{"compound": "AlGa2InS6", "space_group": "R3", "system": "Ga-site Ge (GeGa) (site 1 of 2), 1 of 6 replaced", "method": "HSE06", "calculated maximum gap around the Fermi energy [eV]": 0.855, "calculated HOMO-LUMO gap [eV]": 0.000}
{"compound": "Mo3S5Se", "space_group": "Cm", "method": "SCAN", "calculated band gap [eV]": 0.82}
{"compound": "NbSi4Ta3", "space_group": "Pmm2", "method": "PET-OMat-S (machine-learned potential)", "average volume per atom [A^3/atom]": 16.1}
{"compound": "Sb4Se3Te3", "space_group": "C2/m", "system": "ultrathin sheet, 2L", "method": "PBE+D3", "VBM depth below vacuum [eV]": 4.76}
{"compound": "Sb2Te3(100) slab", "space_group": "Immm", "system": "film 8.6 angstroms in thickness", "method": "MACE-MPA-0 (machine-learned potential)", "surface energy per unit area [J m-2]": 0.15}
{"compound": "GaPO4", "space_group": "C2221", "system": "(110) surface, 14.5 Å film", "method": "HSE06@PBE", "electron affinity [eV]": 3.63}
{"compound": "C2Hf5N3", "space_group": "C2/m", "system": "N-site P (PN) (site 2 of 2), 1 of 9 replaced", "method": "LDA", "remark": "doubtful: it includes the strain energy of another functional's geometry", "energy of substitution [eV]": 3.90}
{"compound": "Al4As2PSb", "space_group": "R3m", "method": "PBEsol", "lowest ω_opt(Γ) (< 0 if imaginary) [cm-1]": 47.04}